DFT results

1. tetragonal K2LiScBr6 (I4/m), ε_biax = +1.5% in the (001) plane, all other strains zero: r2SCAN0 calculated lowest direct band-gap energy E_dir 5.584 eV